{"compound": "Sn3S4Se2", "space_group": "Cm", "method": "mBJ", "remark": "doubtful", "hole mass (harmonic mean over directions) [m_e]": 0.876}